First-principles data

crystal & system & method & remark & result \\
\hline
Ga vacancy near the interface of SiO2 on the polar faces of Al0.25Ga0.75N & interface 2: N-polar Al0.25Ga0.75N(000-1) against SiO2, site 1.2 Å into Al0.25Ga0.75N with 4 N neighbours & DFT-HSE06 & one site in one model; the defect moves or rebonds away from this site & total spin magnetisation in charge state +4 1 μ_B; shortest N-N distance across the vacancy in charge state +4 1.10 Å; Hirshfeld spin moment of the N atom carrying the most spin, charge state +4 0.71 μ_B \\
P_Si substituent at a Si dangling-bond site with three N back-bonds near the Si3N4/polar-Al0.25Ga0.75N interfaces & interface 2 between Al0.25Ga0.75N (N face, (000-1)) and amorphous Si3N4, 5.1 Å into the Si3N4 & DFT-HSE06 & one site in one model & total spin magnetisation in charge state 0 0.00 μ_B; P–N bond length, the shortest bond of the P atom, in charge state 0 1.675 Å; IAO partial charge on P (charge state 0) 0.98 e \\